Simulation summary

Task: estimate the SevenNet-0 (machine-learned potential) result for TaNBr (#65) (pressure: 4 GPa).
Answer: mean atomic volume 16.4 A^3/atom

Q: What does GGA-PBE give for Fe5Co4Pt2Ni3 (#99) (under uniaxial strain of +3% in the [001] direction)?
A: The average lateral strain is -1.267 %.

Q: What does PET-OMat-S (machine-learned potential) give for RuGe (#194) (starting prototype: NiAs)?
A: The relative total energy (P213 phase taken as zero) is 142.2 meV atom⁻¹.

Task: estimate the DFT-LDA result for In3PSb2 (#44).
Answer: bulk modulus 53 GPa

Task: estimate the DFT-LDA result for tantala (#8) ([001], [010] shear strain component = +1.5%).
Answer: hole conductivity effective mass (directional harmonic mean) 2.234 mₑ, ΔE vs. the undeformed cell 0.583 meV atom⁻¹ and shear stress 1.000 GPa

Task: estimate the r²SCAN result for GaInAlN3 (#44).
Answer: density 6.876 g/cm^3, ⟨dNN⟩ 2.071 Å, unit-cell parameter a 3.037 Å, cell length b 4.373 Å, cell parameter along the c axis 9.220 Å and average distance from the Ga site to its 6 nearest neighbors 2.159 Å

Task: estimate the GGA-PBE result for nickel(II) sulfide (#225) (under uniaxial strain of +3% in the [111] direction).
Answer: unit-cell parameter a 4.751 Å, density 5.626 g/cm^3, ⟨dNN⟩ 2.376 Å, min. Ni–1NN distance 2.376 Å, distance from nickel to the furthest atom in its first coordination sphere 2.376 Å and average lateral strain -1.092 %
In experiments on unstrained NiS (millerite, R3m), the density is 5.36 g/cm³.

Q: What does PET-OMat-S (machine-learned potential) give for Ag3Pd3Sn2 (Pmm2)?
A: The G_Hill is 27.70 GPa and the VRH-averaged elastic modulus E is 76.74 GPa.

Q: What does r²SCAN give for CaAlMn2Bi4 (#25)?
A: The largest single-site spin moment (m_max) is 3.969 μB.

Q: What does GGA-PBEsol give for chalcopyrite-type zinc silicon phosphide (at the lattice parameters of ZnGeP2)?
A: The frequency of the lowest Γ-point optical mode (negative values denote imaginary frequencies) is 104.5 cm⁻¹, the relative permittivity εr (electronic contribution, averaged over directions) is 10.96 and the mean long-wavelength refractive index is 3.310.
When unstrained ZnSiP2 (I-42d) is measured, the electronic permittivity is 9.26 (in the basal plane, 300 K, infrared reflectivity) and the refractive index is 3.06 (at 900 nm, in the basal plane, 300 K).

Task: estimate the rSCAN result for Co3Pt2Ni3 (#115) (under biaxial strain of +1.6% in the (001) plane, other dimensions fixed).
Answer: near-Fermi-level density of states (DOS, window half-width ≈ 0.2 eV) 0.758 states/eV per atom, spin polarization near EF -60.51 %, largest single-site spin moment (m_max) 2.129 μB, ΔE vs. the undeformed cell 8.167 meV atom⁻¹ and average in-plane stress (σxx + σyy)/2 (tensile > 0) 6.961 GPa

Q: What does GGA-PBE give for Sr2Mn3Au6 (#15)?
A: The largest single-site spin moment (m_max) is 3.690 μB.

Task: estimate the GGA-PBEsol result for bismuth ferrite (#160).
Answer: total magnetic moment per atom 0.61 μB per atom
As measured, BiFeO3 (perovskite) has a saturation moment per atom of 0.01 μB (in a saturating field, 5 K, weak ferromagnetism of canted antiferromagnet, epitaxial film, SQUID magnetometry).

Task: estimate the GGA-PBEsol result for AgIn (#166) (under biaxial strain of +1% in the (0001) plane).
Answer: unit-cell parameter a 3.200 Å, cell parameter along the c axis 13.72 Å, density 9.119 g/cm^3, ⟨dNN⟩ 2.939 Å, min. In–1NN distance 2.939 Å and distance from indium to the furthest atom in its first coordination sphere 3.200 Å

Q: What does GLLB-SC give for HfSnSe4 (P-3m1) (+1.6% biaxial strain in the (0001) plane)?
A: The calculated smallest valence-to-conduction band gap at the same k-point is 1.562 eV.

Q: What does PBE+D3(BJ) give for WMoO2S2 (P-6m2) (+1% biaxial strain in the (0001) plane)?
A: The calculated bandgap is 0.00 eV.

Q: What does DFT-LDA give for BaSrHfTiO6 (#25) (under biaxial strain of -4.5% in the (001) plane)?
A: The calculated smallest valence-to-conduction band gap at the same k-point is 2.772 eV.

Q: What does PET-OMat-S (machine-learned potential) give for GaAl3N2P2 (#6)?
A: The frequency of the lowest Γ-point optical mode (negative values denote imaginary frequencies) is 119.5 cm⁻¹.

Q: What does GGA-PBE give for Co4InPb4 (#69)?
A: The formation energy from the elements is 0.28 eV/atom.

Q: What does GGA-PBEsol give for CLLC (#123) (remark: doubtful)?
A: The hole conductivity effective mass (directional harmonic mean) is 4.049 mₑ.

Task: estimate the GGA-PBE result for V2Al (#136).
Answer: formation energy from the elements -0.19 eV/atom

Q: What does SevenNet-l3i5 (machine-learned potential) give for CuZnSSe (#156) (under biaxial strain of -1% in the (10-10) plane)?
A: The ΔE vs. the undeformed cell is 1.108 meV atom⁻¹ and the average in-plane stress (σxx + σyy)/2 (tensile > 0) is -0.854 GPa.

Q: What does PET-OMat-S (machine-learned potential) give for NiCoRuAl3 (#99)?
A: The G_Hill is 95.23 GPa, the VRH-averaged elastic modulus E is 240.9 GPa, the second-order elastic constant C11 is 249.5 GPa, the second-order elastic constant C12 is 133.5 GPa, the second-order elastic constant C13 is 119.5 GPa and the second-order elastic constant C33 is 294.7 GPa.

Q: What does GGA-PBEsol give for an ultrathin sheet of germanium selenide?
A: The EA is 3.42 eV.